crystal	symmetry	method	result	expt.
Ge1 Pt35 S36	Pmm2	r²SCANh	density 9.97 g/cm³	-
Co1 Fe1	Fd3̄m	r2SCAN	density 8.40 g/cm³; energy above competing phases 120 meV/atom; cohesive energy 4.79 eV/atom; states at Fermi level 0.64 per eV per atom	Co1 Fe1 (wairauite, Pm-3m): density 8.2 g/cm³
N1 Te2 Zr2	P3̄m1	r2SCAN	density 6.74 g/cm³; cohesive energy 5.36 eV/atom; states at Fermi level 0.435 per eV per atom	-
zinc pyroarsenate	C2/c	r2SCAN	density 4.79 g/cm³; energy above competing phases 1 meV/atom; cohesive energy 4.08 eV/atom	-